Formula & System & Theory & Remark & Initial-state zinc 1s core-electron binding energy minus its mean value in the film without defects [eV] & Initial-state Zn 1s core-level binding energy shift relative to the same atom in the defect-free structure [eV] \\
\hline
amorphous GaZnO_x (Ga/Zn = 1/2) & Zn atom (bonded to 4 O; 3.74 Å from the defect) at an O vacancy (charge +2; the missing O was bonded to 3 Zn; nearest metals Zn at 1.8 Å, Zn at 1.9 Å, Ga at 3.0 Å, Ga at 3.1 Å and Ga at 3.2 Å) & r²SCAN & not checked against measurements; a learned potential made the glass; includes a lasting rearrangement of the glass; without the cell's charged background, about 0.2 eV higher per unit of positive charge; with the core hole its sign may differ & 0.79 & 0.80 \\
amorphous InZnO_x (In/Zn = 1/5) & Zn atom (bonded to 5 O; 3.49 Å from the defect) at an O vacancy (charge +2; the missing O was bonded to 2 In and 2 Zn; nearest metals In at 2.2 Å, Zn at 2.2 Å, In at 2.4 Å, Zn at 2.5 Å and Zn at 3.2 Å) & r²SCAN & not checked against measurements; a learned potential made the glass; the structure isn't a minimum in HSE06; without the cell's charged background, about 0.2 eV higher per unit of positive charge; with the core hole its sign may differ & -0.26 & 0.28 \\
amorphous InZnO_x (In/Zn = 1/3) & Zn atom (bonded to 4 O; 4.00 Å from the defect) at interstitial H (charge -1; as H on metal; nearest metals Zn at 1.6 Å, Zn at 2.4 Å, Zn at 2.4 Å, Zn at 2.7 Å and Zn at 3.2 Å) & r²SCAN & not checked against measurements; a learned potential made the glass; usually not the lowest form at this charge; includes a lasting rearrangement of the glass; without the cell's charged background, about 0.2 eV higher per unit of positive charge; with the core hole its sign may differ & -0.25 & -0.07 \\
non-crystalline In–Ga–Zn oxide with [In]:[Ga]:[Zn] = 1:3:6 & Zn atom (neighbours O at 1.93, 2.11, 2.14 and 2.48 Å; H at 1.64 Å; nearest metal Ga at 2.82 Å; 1.64 Å from the defect) at an O vacancy holding two H (charge 0; as two H on metals; the missing O was bonded to 3 In and 1 Zn; nearest metals Zn at 2.3 Å, In at 2.3 Å, In at 2.4 Å, In at 2.5 Å and In at 3.0 Å) & r²SCAN & not checked against measurements; a learned potential made the glass; with the core hole its sign may differ & 0.63 & 0.42 \\
amorphous In-Ga-Zn oxide (In:Ga:Zn = 2:1:3) & Zn atom (bonded to 4 O; 3.40 Å from the defect) at an O vacancy holding one H (charge -1; as H on metal; the missing O was bonded to 3 In; nearest metals In at 2.1 Å, In at 2.6 Å, In at 2.6 Å, Ga at 2.6 Å and Ga at 3.1 Å) & r²SCAN & not checked against measurements; a learned potential made the glass; the structure isn't a minimum in HSE06; it may ionize in a larger cell; metals trap two of the electrons, and in HSE06 such forms are almost never as stable as charge +1; without the cell's charged background, about 0.2 eV higher per unit of positive charge; with the core hole its sign may differ & 0.23 & 0.03 \\